First-principles data

(112̄0)-oriented Sn₂Mg₂As₃ surface (No. 160), 10.1 Å slab; r²SCAN; work function 4.24 eV
MoNbS₄ (No. 8); rVV10; density of states within about 0.4 eV of the Fermi level 0.548 states/eV per atom
(110)-oriented Ni₂CoFe surface (No. 99), 6.9 Å slab; PET-OMat-S (machine-learned potential); surface energy 2.47 J/m2
ordered In₀.₅Ga₀.₅Se₀.₅Te₀.₅ (No. 160); PET-OMAD-S+D3(BJ) (machine-learned potential) (remark: without LO-TO splitting); highest zone-center phonon frequency 249 cm-1
Zn₂Cd₄PtPd (No. 25); r²SCAN; calculated band gap 0.00 eV
ordered Zn₂ZrSi₀.₅Ge₀.₅N₄ (No. 1); PET-MAD-S 1.6+D3(BJ) (machine-learned potential); shear modulus (Hill average) 70.68 GPa; Young's modulus (Hill average) 186.1 GPa; highest zone-centre vibration of the computed cell 820.4 cm⁻¹; Poisson's ratio (Hill average) 0.317; longitudinal speed of sound in a polycrystal 6.808 km/s; transverse speed of sound in a polycrystal 3.526 km/s
Al₃Ga₃P₅As (No. 25); LAK; calculated widest gap near the Fermi level 2.094 eV; calculated gap between filled and empty levels 2.094 eV
Co₂CrSi Heusler alloy; GGA-PBEsol; lattice constant a 5.566 Å; density 7.624 g/cm³; mean distance to the nearest neighbour 2.410 Å; shortest distance between two atoms 2.410 Å